HSEsol gives the (100) surface of SrNi2ZnF8 in Cmmm (10.2 Å film) an E$_{vac}$ − E$_{VBM}$ of 9.08 eV.